Simulation summary

Formula & Space group & Method & Result \\
\hline
CdCa$_{2}$O$_{3}$ & P$\bar{3}$m1, trigonal & r2SCAN+rVV10 & density 4.99 g/cm^3; formation energy with respect to competing phases 3 meV atom⁻¹; crystal binding energy relative to isolated atoms 5.02 eV per atom \\
Al$_{5}$Mg$_{3}$BiLa$_{12}$Se$_{27}$ & P1, triclinic & r2SCAN & density 5.49 g/cm^3; formation energy with respect to competing phases 29 meV atom⁻¹; crystal binding energy relative to isolated atoms 4.80 eV per atom \\
HgSnSCl2 & Cmcm & r2SCAN & density 5.50 g/cm^3; formation energy with respect to competing phases 24 meV atom⁻¹; crystal binding energy relative to isolated atoms 2.61 eV per atom \\
Bi$_{3}$Sn$_{8}$Cu$_{9}$ & R$\bar{3}$m, rhombohedral & r2SCAN+rVV10 & density 8.89 g/cm^3; formation energy with respect to competing phases 44 meV atom⁻¹; crystal binding energy relative to isolated atoms 3.60 eV per atom; N(E$_{F}$) 0.34 per eV per atom \\